{"formula": "Ga2Ir4ScMg", "sg": "P4/mmm", "case": "neutral Ir on the Ga site (site 1 of 2), 32-atom simulation cell", "xc": "GGA-PBEsol", "near-Fermi-level density of states (DOS, window half-width ≈ 0.4 eV) [states/eV per atom]": 0.381}
{"formula": "Pt5Se8Te2", "sg": "P-3m1", "case": "Br-for-Se substitution (site 3 of 4), 1 of 24 replaced", "xc": "HSE06+D3(BJ)", "near-Fermi-level density of states (DOS, window half-width ≈ 0.4 eV) [states/eV per atom]": 0.225}